First-principles data

Compound, Space group, Case, Functional, Result
TaMo3Ge4Si4, Pm, "C(i)^0 defect, 24-atom cell", r2SCAN meta-GGA, density of states within about 0.4 eV of the Fermi energy 0.156 states/eV per atom
V4PdS8, I-4m2, "Va(S)^0 defect (4-fold site), 26-atom cell", PBEsol+DMFT, maximum long-time d-shell magnetic moment in the paramagnetic phase 1.084 μB; largest instantaneous d-electron local moment 2.046 μB